DFT results

Compound & Symmetry & Functional & Result \\
\hline
monoclinic Co2 La2 S5 & #6 & r²SCAN+rVV10 & formation energy from the elements -1.6 eV/atom \\
rhombohedral Bi2 Co1 O6 Sn1 & #146 & r²SCAN+U+rVV10 & V/N 13 Å^3/atom \\
orthorhombic Ca1 Ni3 Se4 & #63 & r2SCAN & formation energy from the elements -0.8 eV/atom \\
tetragonal Fe1 Mn2 Ru1 & #123 & r2SCAN & V/N 13 Å^3/atom \\
trigonal Au3 C3 La1 & #156 & r2SCAN & formation energy from the elements -0.4 eV/atom \\
orthorhombic B5 Lu3 O12 & #53 & r2SCAN & V/N 9 Å^3/atom \\
monoclinic Ge2 Na1 S6 Sc1 & #15 & G0W0 from r²SCAN, before the exciton & calculated G0W0 band gap without excitonic effects 3.02 eV \\
monoclinic Mn2 O5 P1 & #14 & a test of r²SCAN+U's magnetic order (no splitting calculated) & HSE06 mean altermagnetic band splitting 0.000 eV \\